Simulation summary

- La2Ni2ON3 [Fmmm]: r2SCAN mean distance from N to its 2 nearest neighbours 1.895 Å